compound	case	theory	remark	result
gaseous AlCl2(dmp)	name: dichloro(3-dimethylaminopropyl)aluminium	G0W0@ωB97X-D3(BJ)//ωB97X-D3(BJ)	not checked against measurements	ionisation energy of occupied level 8, counted from the highest, degenerate levels grouped 12.6 eV; ionisation energy of occupied level 9, counted from the highest, degenerate levels grouped 13.5 eV; ionisation energy of occupied level 10, counted from the highest, degenerate levels grouped 13.8 eV; ionisation energy of occupied level 11, counted from the highest, degenerate levels grouped 14.1 eV; ionisation energy of occupied level 12, counted from the highest, degenerate levels grouped 14.3 eV; ionisation energy of occupied level 13, counted from the highest, degenerate levels grouped 15.1 eV
gaseous GaOBr	name: bromooxogallium	G0W0@ωB97X-D3(BJ)//ωB97X-D3(BJ)	not checked against measurements	ionisation energy of occupied level 8, counted from the highest, degenerate levels grouped 29.2 eV
gaseous SnH(CF3)	name: hydrido(trifluoromethyl)tin	G0W0@ωB97X-D3(BJ)//ωB97X-D3(BJ)	not checked against measurements	ionisation energy of occupied level 8, counted from the highest, degenerate levels grouped 19.3 eV; ionisation energy of occupied level 9, counted from the highest, degenerate levels grouped 22.8 eV; ionisation energy of occupied level 10, counted from the highest, degenerate levels grouped 37.4 eV; ionisation energy of occupied level 11, counted from the highest, degenerate levels grouped 39.8 eV
gaseous Sn(SiCl3)Cl3	name: trichloro(trichlorosilyl)tin	G0W0@ωB97X-D3(BJ)//ωB97X-D3(BJ)	not checked against measurements	ionisation energy of occupied level 8, counted from the highest, degenerate levels grouped 13.8 eV; ionisation energy of occupied level 9, counted from the highest, degenerate levels grouped 14.7 eV; ionisation energy of occupied level 10, counted from the highest, degenerate levels grouped 15.4 eV; ionisation energy of occupied level 11, counted from the highest, degenerate levels grouped 17.0 eV; ionisation energy of occupied level 12, counted from the highest, degenerate levels grouped 18.7 eV; ionisation energy of occupied level 13, counted from the highest, degenerate levels grouped 25.0 eV
gaseous InMe2(nPr)	name: dimethyl(propyl)indium	G0W0@ωB97X-D3(BJ)//ωB97X-D3(BJ)	not checked against measurements	ionisation energy of occupied level 8, counted from the highest, degenerate levels grouped 13.7 eV; ionisation energy of occupied level 9, counted from the highest, degenerate levels grouped 15.1 eV; ionisation energy of occupied level 10, counted from the highest, degenerate levels grouped 15.6 eV; ionisation energy of occupied level 11, counted from the highest, degenerate levels grouped 19.0 eV; ionisation energy of occupied level 12, counted from the highest, degenerate levels grouped 21.3 eV; ionisation energy of occupied level 13, counted from the highest, degenerate levels grouped 21.6 eV
gaseous Te(SiH3)Cl	name: chloro(silyl)tellurium	G0W0@ωB97X-D3(BJ)//ωB97X-D3(BJ)	not checked against measurements	ionisation energy of occupied level 8, counted from the highest, degenerate levels grouped 17.8 eV; ionisation energy of occupied level 9, counted from the highest, degenerate levels grouped 20.0 eV; ionisation energy of occupied level 10, counted from the highest, degenerate levels grouped 25.1 eV
gaseous SbCl2(SH)	name: dichloro(sulfanyl)antimony	G0W0@ωB97X-D3(BJ)//ωB97X-D3(BJ)	not checked against measurements	ionisation energy of occupied level 8, counted from the highest, degenerate levels grouped 14.8 eV; ionisation energy of occupied level 9, counted from the highest, degenerate levels grouped 18.1 eV; ionisation energy of occupied level 10, counted from the highest, degenerate levels grouped 23.1 eV; ionisation energy of occupied level 11, counted from the highest, degenerate levels grouped 24.9 eV; ionisation energy of occupied level 12, counted from the highest, degenerate levels grouped 25.7 eV
gaseous SbCl2(OEt)	name: dichloro(ethoxo)antimony	G0W0@ωB97X-D3(BJ)//ωB97X-D3(BJ)	not checked against measurements	ionisation energy of occupied level 8, counted from the highest, degenerate levels grouped 13.4 eV; ionisation energy of occupied level 9, counted from the highest, degenerate levels grouped 13.9 eV; ionisation energy of occupied level 10, counted from the highest, degenerate levels grouped 13.9 eV; ionisation energy of occupied level 11, counted from the highest, degenerate levels grouped 14.6 eV; ionisation energy of occupied level 12, counted from the highest, degenerate levels grouped 15.8 eV; ionisation energy of occupied level 13, counted from the highest, degenerate levels grouped 16.4 eV